DFT results

With BEEF-vdW, we obtain for barium nickel trioxide (P63mc) (under biaxial strain of +1.5% in the (0001) plane) a total energy per atom referenced to zero strain of 2.887 meV per atom and an avg. in-plane stress (+ = tension) of 2.510 GPa. Calculations on C14 TaCo2 (under biaxial strain of +0.5% in the (0001) plane) with PET-OMat-S (machine-learned potential) yield a total energy per atom referenced to zero strain of 0.805 meV per atom and an avg. in-plane stress (+ = tension) of 2.013 GPa. Calculations on Ti5Mo4 (P-3m1) (+2.4% biaxial strain in (10-10), no Poisson relaxation) with PET-OMat-S (machine-learned potential) yield a total energy per atom referenced to zero strain of 17.58 meV per atom and an avg. in-plane stress (+ = tension) of 6.924 GPa. With vdW-DF3-opt2, we obtain for tetradymite-type Sb2SeTe2 (applied [1-100]–[0001] shear of +1.8%) a total energy per atom referenced to zero strain of 0.779 meV per atom and a shear stress τ of 0.436 GPa. With PET-OMat-S+D3(BJ) (machine-learned potential), we obtain for Cd3MgS2Te2 (Pmm2) (under biaxial strain of +1.6% in the (100) plane) a total energy per atom referenced to zero strain of 3.247 meV per atom and an avg. in-plane stress (+ = tension) of 1.131 GPa. Calculations on zinc(II) oxide (P3m1) (+2.4% uniaxial deformation along [11-20], cell otherwise fixed) with PET-MAD-S 1.6 (machine-learned potential) yield a total energy per atom referenced to zero strain of 4.585 meV per atom and a stress along the uniaxial loading direction (positive for tension) of 5.044 GPa. Calculations on CrV2CN2 (Fmmm) (+0.5% biaxial strain in the (001) plane) with MACE-MPA-0 (machine-learned potential) yield a total energy per atom referenced to zero strain of 0.855 meV per atom and an avg. in-plane stress (+ = tension) of 3.151 GPa. With DFT (r2SCAN), we obtain for Mg2SnS4 (I-42m) (under biaxial strain of +1.2% in the (100) plane) a total energy per atom referenced to zero strain of 0.845 meV per atom and an avg. in-plane stress (+ = tension) of 0.466 GPa. With DFT (PBEsol), we obtain for Mg4SiGeO8 (F-43m) (under biaxial strain of -1.5% in the (001) plane) a total energy per atom referenced to zero strain of 4.992 meV per atom and an avg. in-plane stress (+ = tension) of -5.295 GPa. Calculations on Mg2CdZnO4 (Pm) (+1.6% uniaxial deformation along [100], cell otherwise fixed) with DFT (PBEsol) yield a total energy per atom referenced to zero strain of 1.501 meV per atom and a stress along the uniaxial loading direction (positive for tension) of 2.624 GPa. Calculations on TiSiO4 (I41/a) (+3% uniaxial strain along [110]) with MACE-MPA-0 (machine-learned potential) yield a total energy per atom referenced to zero strain of 6.569 meV per atom and a stress along the uniaxial loading direction (positive for tension) of 7.701 GPa. Calculations on GaBPAs (R3m) (+1.2% biaxial strain in the (0001) plane) with optB88-vdW yield a total energy per atom referenced to zero strain of 3.260 meV per atom and an avg. in-plane stress (+ = tension) of 2.380 GPa. With Stillinger-Weber (force field), we obtain for Cd2Hg2Te3S (P1) (uniaxially strained by -1% along [001]) a total energy per atom referenced to zero strain of 0.397 meV per atom and a stress along the uniaxial loading direction (positive for tension) of -0.402 GPa. Calculations on Pd2CuSn4 (R-3m) (+3% biaxial strain in (11-20), no Poisson relaxation) with PET-MAD-S 1.6 (machine-learned potential) yield a total energy per atom referenced to zero strain of 20.34 meV per atom and an avg. in-plane stress (+ = tension) of 4.890 GPa. With MACE-MPA-0 (machine-learned potential), we obtain for La4Co2ZnCd2 (Pm) (under biaxial strain of -3% in the (001) plane) a total energy per atom referenced to zero strain of 10.17 meV per atom and an avg. in-plane stress (+ = tension) of -1.993 GPa. With SevenNet-l3i5 (machine-learned potential), we obtain for CdHg3Zn3Te7 (R3m) (under biaxial strain of +2.4% in the (0001) plane) a total energy per atom referenced to zero strain of 8.197 meV per atom and an avg. in-plane stress (+ = tension) of 1.577 GPa. With DFT (PBEsol), we obtain for Ti2N2S (Cmc21) (+2% uniaxial deformation along [001], cell otherwise fixed) a total energy per atom referenced to zero strain of 1.792 meV per atom and a stress along the uniaxial loading direction (positive for tension) of 1.666 GPa. Calculations on Zr5Al3 (I4/mcm) (-2.25% uniaxial strain along [001]) with DFT (PBEsol) yield a total energy per atom referenced to zero strain of 5.256 meV per atom and a stress along the uniaxial loading direction (positive for tension) of -3.627 GPa. Calculations on VWCN (P3m1) (uniaxially strained by +1.6% along [1-100]) with MACE-MPA-0 (machine-learned potential) yield a total energy per atom referenced to zero strain of 2.032 meV per atom and a stress along the uniaxial loading direction (positive for tension) of 4.207 GPa. With rev-vdW-DF2, we obtain for Sn3Zr2SSe9 (P3m1) (uniaxially strained by -1.5% along [11-20]) a total energy per atom referenced to zero strain of 1.846 meV per atom and a stress along the uniaxial loading direction (positive for tension) of -1.533 GPa. With HSEsol, we obtain for CdHg4Se3STe (C2221) (+2% biaxial strain in (010), no Poisson relaxation) a total energy per atom referenced to zero strain of 8.038 meV per atom and an avg. in-plane stress (+ = tension) of 2.147 GPa. With PET-MAD-S 1.6 (machine-learned potential), we obtain for Sc2InS (R-3m) (uniaxially strained by -1.5% along [1-100]) a total energy per atom referenced to zero strain of 1.487 meV per atom and a stress along the uniaxial loading direction (positive for tension) of -1.546 GPa. Calculations on Ba2Ag4CuGe3 (P-4m2) (+1.5% biaxial strain in (001), no Poisson relaxation) with DFT (PBEsol) yield a total energy per atom referenced to zero strain of 4.346 meV per atom and an avg. in-plane stress (+ = tension) of 2.064 GPa. Calculations on Yb2AgAuIn4 (Amm2) (+3% uniaxial deformation along [010], cell otherwise fixed) with DFT (PBEsol) yield a total energy per atom referenced to zero strain of 6.781 meV per atom and a stress along the uniaxial loading direction (positive for tension) of 3.165 GPa. Calculations on NiCuAl2 (Imm2) (+3% biaxial strain in the (001) plane, other dimensions held) with EAM (force field) (remark: doubtful: it relaxed to a cell whose proportions differ from the given one's by over 8%) yield a total energy per atom referenced to zero strain of 13.33 meV per atom and an avg. in-plane stress (+ = tension) of 5.042 GPa. Calculations on wurtzite zinc telluride (under biaxial strain of -0.8% in the (10-10) plane) with CHGNet 0.3.0 (machine-learned potential) yield a total energy per atom referenced to zero strain of 0.496 meV per atom and an avg. in-plane stress (+ = tension) of -0.372 GPa. With PET-OMat-S (machine-learned potential), we obtain for Fe3CoPt2 (P2/m) (-1.2% biaxial strain in the (010) plane) a total energy per atom referenced to zero strain of 3.883 meV per atom and an avg. in-plane stress (+ = tension) of -3.981 GPa. With DFT (PBEsol), we obtain for In4Al2NAs5 (P3m1) (-3% biaxial strain in (0001), no Poisson relaxation) a total energy per atom referenced to zero strain of 22.08 meV per atom and an avg. in-plane stress (+ = tension) of -5.119 GPa. With PET-OMat-S (machine-learned potential), we obtain for RuFeP2 (P21/m) (under biaxial strain of +1% in the (001) plane) a total energy per atom referenced to zero strain of 2.722 meV per atom and an avg. in-plane stress (+ = tension) of 3.436 GPa. With CHGNet 0.3.0 (machine-learned potential), we obtain for Ta3Sn (Pm-3n) (+2% biaxial strain in the (110) plane) a total energy per atom referenced to zero strain of 6.947 meV per atom and an avg. in-plane stress (+ = tension) of 3.077 GPa. With DFT (PBEsol), we obtain for MoIrCo5Al (Amm2) (-1.5% biaxial strain in the (100) plane, other dimensions held) a total energy per atom referenced to zero strain of 11.13 meV per atom and an avg. in-plane stress (+ = tension) of -10.44 GPa. With PET-OMat-S (machine-learned potential), we obtain for Lu6TaO12 (R-3) (under biaxial strain of -3% in the (0001) plane) a total energy per atom referenced to zero strain of 25.05 meV per atom and an avg. in-plane stress (+ = tension) of -10.96 GPa.